Computed values

AgAl0.5Ga0.5O2 in R-3m, #166, disordered solid solution by HSE06 hybrid DFT → computed electronic band gap 2.43 eV
YTa0.25Nb0.75O4 in C2/c, #15, disordered solid solution by HSE06 hybrid DFT → computed electronic band gap 5.27 eV
Y0.125Ga1.875O3 in C2/m, #12, disordered solid solution by HSE06 hybrid DFT → computed electronic band gap 4.15 eV
CuIn0.625Al0.375Se2 in I-42d, #122, disordered solid solution by HSE06 hybrid DFT → computed electronic band gap 1.22 eV
Mg0.625Zn0.375GeP2 in I-42d, #122, disordered solid solution by HSE06 hybrid DFT → computed electronic band gap 2.09 eV
CdSe0.514Te0.486 in F-43m, #216, disordered solid solution by HSE06 hybrid DFT → computed electronic band gap 1.42 eV
LaIn0.5Y0.5O3 in Pnma, #62, disordered solid solution by HSE06 hybrid DFT → computed electronic band gap 5.25 eV
Al0.889In0.111Sb in F-43m, #216, disordered solid solution by HSE06 hybrid DFT → computed electronic band gap 1.74 eV
In2Se2.889O0.111 in P61, random alloy by HSE06 hybrid DFT → computed electronic band gap 1.88 eV
orthorhombic intermetallic Ba2NiZn in Amm2, #38 by r2SCAN+rVV10 → computed electronic band gap 0.00 eV
CeHf3O8 in P-1 by r2SCAN meta-GGA → computed electronic band gap 2.39 eV
orthorhombic intermetallic Ca2LaIr in Amm2, #38 by r2SCAN+rVV10 → computed electronic band gap 0.00 eV
SrGe0.125Si0.875O3 in C2/c, #15, disordered solid solution by HSE06 hybrid DFT → computed electronic band gap 6.15 eV
Pt0.05Mo0.95S2 in R3m, #160, disordered solid solution by HSE06 hybrid DFT → computed electronic band gap 0.88 eV
GdTa0.5Nb0.5O4 in C2/c, random alloy by HSE06 hybrid DFT → computed electronic band gap 5.34 eV
CuSc0.633Al0.367O2 in R-3m, #166, disordered solid solution by HSE06 hybrid DFT → computed electronic band gap 3.54 eV
Lu1.792In0.208O3 in Ia-3, #206, disordered solid solution by HSE06 hybrid DFT → computed electronic band gap 4.88 eV
orthorhombic HgAg2SiS4 in Pmn21, #31 by r2SCAN meta-GGA → computed electronic band gap 0.94 eV
Ce2Ni3AuSn4 in P-4m2 by r2SCAN meta-GGA → computed electronic band gap 0.00 eV
AgGa0.5Al0.5Se2 in I-42d, #122, disordered solid solution by HSE06 hybrid DFT → computed electronic band gap 1.81 eV
Mg0.5Zn0.5Al2O4 in Fd-3m, #227, disordered solid solution by HSE06 hybrid DFT → computed electronic band gap 6.48 eV
monoclinic HgCu2GeTe3S in Cm, #8 by r2SCAN+rVV10 → computed electronic band gap 0.00 eV
Ag3As0.25P0.75O4 in P-43n, #218, disordered solid solution by HSE06 hybrid DFT (remark: The cell didn't keep the structure that is given, since the atoms of one kind of site moved 0.28 Å together, so its values are those of a distorted form) → computed electronic band gap 1.85 eV
Hg0.133Pb0.867Te in Fm-3m, #225, disordered solid solution by HSE06 hybrid DFT → computed electronic band gap 0.70 eV